First-principles data

At the HSE06 ΔSCF on r2SCAN+rVV10 geometries level, a surface Si atom (bonded to H and 3 Si; 0.2 Å below the adsorbate-free surface's top heavy atom) beside reacted GeH4 (split into GeH3 (on Si) and H (on Si)) on Si(100)-p(2×2) (clean, buckled dimers) (coverage 0.85 per nm²) (remark: its lab check passed, but had no case like this; other products may be lower) shows an E$_B$(Si 2p3/2) (adsorbate-free surface E$_{vac}$ = 0, calibrated to one experimental line) of 104.19 eV and a silicon 2p3/2 core-electron binding energy shift (ΔCEBE) from the same level in the substrate of -0.10 eV.

According to PBEsol ΔSCF on r2SCAN+rVV10 geometries, a surface Si atom (bonded to 4 Ni and Si, and to O of the adsorbate; level with the adsorbate-free surface's top heavy atom) beside intact adsorbed H2O on pristine (010) facet of Pnma NiSi (smallest lattice constant b) (coverage 0.89 per nm²) (remark: its lab check passed, but had no case like this; the thin slab distorts; the surface is metastable, as it has a lower form) has a binding energy of the Si 2p3/2 photoemission line (zero at the Fermi level, calibrated using one measured line) of 100.21 eV and a silicon 2p3/2 core-electron binding energy shift (ΔCEBE) from the same level in the substrate of 0.44 eV.